Simulation summary

Within r2SCAN+rVV10, the cubic Na2S (111)/cubic InP (111)A interface, coincidence cell 3 is found to have an interfacial work of separation of 0.712 J m-2, a smallest cross-interface atomic separation of 2.76 Å and an interface dipole Δ of -1.91 eV. Within r2SCAN with hybrid band edges, amorphous Al2Hf2O7 on GaN (remark: a learned potential made the glass) is found to have a valence band offset (VBO, barrier for holes) of 1.13 eV. TaRh4Al5 (P4/mmm) (partner: Cu(001), face: (0 0 1)) was studied in r2SCAN+rVV10, where its DFT (r2SCAN+rVV10) work of adhesion to the copper (001) surface equals 4.28 J m-2. Within dielectric-dependent PBE0, GaN with an a-Al2Be2O5 overlayer (remark: a learned potential made the glass) is found to have a calculated insulator bandgap E_g of 7.67 eV.